First-principles data

formula, system, method, remark, result
"solid Cr(C7H8)(C7H5N) (C7H8 has SMILES Cc1ccccc1, C7H5N has SMILES N#Cc1ccccc1)", 8-formula-unit primitive cell of the Pbca molecular solid, rev-vdW-DF2, this method missed its lab check on differences between like compounds; this functional's sublimation energies depend on the pseudopotentials, sublimation energy at 0 K without ZPE 112.2 kJ mol⁻¹; heat of sublimation at 298 K 106.5 kJ mol⁻¹; crystal dissociation energy into unrelaxed monomers 114.2 kJ mol⁻¹; ΔE_intra (crystal conformation → relaxed gas-phase conformation) -2.1 kJ mol⁻¹
solid Ti(C5H4tBu)(C5H7N2)Cl2 (C5H7N2 has SMILES Cc1cc(C)[n-]n1), P-1 molecular crystal with 2 formula units in the primitive unit cell, r2SCAN+rVV10//rev-vdW-DF2, the same calculation in rev-vdW-DF2 missed its lab check on differences between like compounds, sublimation energy at 0 K without ZPE 134.1 kJ mol⁻¹; heat of sublimation at 298 K 128.8 kJ mol⁻¹
solid Lu(C10H10F7O2)3(bipy) (C10H10F7O2 has SMILES CC(C)(C)C(=O)C=C([O-])C(F)(F)C(F)(F)C(F)(F)F), "molecular crystal, space group P21/c, 4 formula units per primitive cell, hypothetical packing copied from the Dy analogue", PBE0-D4//rev-vdW-DF2, the same calculation in rev-vdW-DF2 missed its lab check on differences between like compounds, "sublimation energy at 0 K without ZPE 159.4 kJ mol⁻¹; ΔH_subl at 298 K (est., static energy less 2RT) 154.4 kJ mol⁻¹; D4 term of the sublimation energy excluding zero-point and thermal effects 186.9 kJ mol⁻¹"
the sublimation 1/2 Ga2(C5H4N)2(Me)4(s) → GaC7H10N(g) (C5H4N has SMILES [c-]1ccccn1), "molecular crystal, space group C2/c, 4 formula units per primitive cell, an ordered model of a disordered crystal", r2SCAN+rVV10//rev-vdW-DF2, the same calculation in rev-vdW-DF2 missed its lab check on differences between like compounds, sublimation energy at 0 K without ZPE 176.8 kJ mol⁻¹; heat of sublimation at 298 K 168.6 kJ mol⁻¹
sublimation Y2(OtBu)2(C5H5)4(s) → Y2(OtBu)2(C5H5)4(g), "molecular solid in P21/c, primitive cell of 2 formula units, assumed to pack like the corresponding erbium compound", r2SCAN+rVV10//rev-vdW-DF2, the same calculation in rev-vdW-DF2 missed its lab check on differences between like compounds, sublimation energy at 0 K without ZPE 177.4 kJ mol⁻¹; heat of sublimation at 298 K 173.3 kJ mol⁻¹
solid Pb(C12H28NP2Te2)2 (C12H28NP2Te2 has SMILES CC(C)P(=[Te])(N=P([Te-])(C(C)C)C(C)C)C(C)C), C2/c molecular crystal with 4 formula units in the primitive unit cell, r2SCAN+rVV10//rev-vdW-DF2, the same calculation in rev-vdW-DF2 missed its lab check on differences between like compounds, "sublimation energy at 0 K without ZPE 233.0 kJ mol⁻¹; ΔH_subl at 298 K (est., static energy less 2RT) 228.1 kJ mol⁻¹"
solid Cr(C12H15N)(CO)3 (C12H15N has SMILES C=CCN1CC(C)c2ccccc21), P21/c molecular crystal with 4 formula units in the primitive unit cell, PBE0-D4//rev-vdW-DF2, the same calculation in rev-vdW-DF2 missed its lab check on differences between like compounds; a free molecule wasn't fully relaxed, "sublimation energy at 0 K without ZPE 116.9 kJ mol⁻¹; ΔH_subl at 298 K (est., static energy less 2RT) 111.9 kJ mol⁻¹; D4 term of the sublimation energy excluding zero-point and thermal effects 105.6 kJ mol⁻¹"
the sublimation 2 CdBr2(s) → Cd2Br4(g), "layered structure, space group P63mc, 2 formula units per primitive cell", PBE0-D4//rev-vdW-DF2, the same calculation in rev-vdW-DF2 missed its lab check on differences between like compounds, sublimation energy at 0 K without ZPE 253.7 kJ mol⁻¹; heat of sublimation at 298 K 248.9 kJ mol⁻¹
sublimation In2(C5H10N)2(Me)4(s) → In2(C5H10N)2(Me)4(g) (C5H10N has SMILES [NH-]C1CCCC1), "molecular crystal, space group P21, hypothetical packing copied from the Al analogue", rev-vdW-DF2, "this method missed its lab check on differences between like compounds; the real compound may be bridged, and far less volatile; this functional's sublimation energies depend on the pseudopotentials", sublimation energy at 0 K without ZPE 127.3 kJ mol⁻¹; heat of sublimation at 298 K 122.1 kJ mol⁻¹; crystal dissociation energy into unrelaxed monomers 134.2 kJ mol⁻¹; ΔE_intra (crystal conformation → relaxed gas-phase conformation) -6.9 kJ mol⁻¹
solid Co(C12H28NSi2)2 (C12H28NSi2 has SMILES CC(C)(C)C(=C[Si](C)(C)C)[N-][Si](C)(C)C), C2/c molecular crystal with 2 formula units in the primitive unit cell, r2SCAN+rVV10//rev-vdW-DF2, the same calculation in rev-vdW-DF2 missed its lab check on differences between like compounds, "sublimation energy at 0 K without ZPE 148.3 kJ mol⁻¹; ΔH_subl at 298 K (est., static energy less 2RT) 143.3 kJ mol⁻¹"
solid Bi(C3H5O)3 (C3H5O has SMILES C=CC[O-]), "molecules joined by long bonds, space group P-1, 8 formula units per primitive cell, an ordered model of a disordered crystal", PBE0-D4//rev-vdW-DF2, the same calculation in rev-vdW-DF2 missed its lab check on differences between like compounds, "sublimation energy at 0 K without ZPE 165.0 kJ mol⁻¹; ΔH_subl at 298 K (est., static energy less 2RT) 160.0 kJ mol⁻¹; D4 term of the sublimation energy excluding zero-point and thermal effects 109.3 kJ mol⁻¹"
solid Al(C8H7F3NO2)3 (C8H7F3NO2 has SMILES Cc1nc(C=C([O-])C(F)(F)F)oc1C), 8-formula-unit primitive cell of the Pbca molecular solid, r2SCAN+rVV10//rev-vdW-DF2, the same calculation in rev-vdW-DF2 missed its lab check on differences between like compounds, "sublimation energy at 0 K without ZPE 174.5 kJ mol⁻¹; ΔH_subl at 298 K (est., static energy less 2RT) 169.5 kJ mol⁻¹"
solid Ni(C14H20Si2) (C14H20Si2 has SMILES C[Si](C)(c1ccc[cH-]1)[Si](C)(C)[c-]1cccc1), P21/c molecular crystal with 8 formula units in the primitive unit cell, rev-vdW-DF2, this method missed its lab check on differences between like compounds; this functional's sublimation energies depend on the pseudopotentials, "sublimation energy at 0 K without ZPE 112.4 kJ mol⁻¹; ΔH_subl at 298 K (est., static energy less 2RT) 107.4 kJ mol⁻¹; crystal dissociation energy into unrelaxed monomers 114.4 kJ mol⁻¹; ΔE_intra (crystal conformation → relaxed gas-phase conformation) -2.1 kJ mol⁻¹"
the sublimation 1/2 Mg2(hmds)2(C7H12N3)2(s) → MgC13H30N4Si2(g) (C7H12N3 has SMILES C1CN=C2[N-]CCCN2C1), "molecular crystal, space group Pbca, 4 formula units per primitive cell, an ordered model of a disordered crystal", rev-vdW-DF2, this method missed its lab check on differences between like compounds; this functional's sublimation energies depend on the pseudopotentials, "sublimation energy at 0 K without ZPE 200.2 kJ mol⁻¹; ΔH_subl at 298 K (est., static energy less 2RT) 195.3 kJ mol⁻¹"
sublimation 1/2 Ta2(C3H9NSi)2(NMe2)6(s) → TaC9H27N4Si(g) (C3H9NSi has SMILES C[Si](C)(C)[N-2]), P-1 molecular crystal with 6 formula units in the primitive unit cell, r2SCAN+rVV10//rev-vdW-DF2, the same calculation in rev-vdW-DF2 missed its lab check on differences between like compounds, "sublimation energy at 0 K without ZPE 143.6 kJ mol⁻¹; ΔH_subl at 298 K (est., static energy less 2RT) 138.6 kJ mol⁻¹"
sublimation Dy2(C7H11O4)6(s) → Dy2(C7H11O4)6(g) (C7H11O4 has SMILES CCOC(=O)C=C([O-])OCC), P-1 molecular crystal with 2 formula units in the primitive unit cell, r2SCAN+rVV10//rev-vdW-DF2, the same calculation in rev-vdW-DF2 missed its lab check on differences between like compounds; a free molecule wasn't fully relaxed, "sublimation energy at 0 K without ZPE 265.2 kJ mol⁻¹; ΔH_subl at 298 K (est., static energy less 2RT) 260.2 kJ mol⁻¹"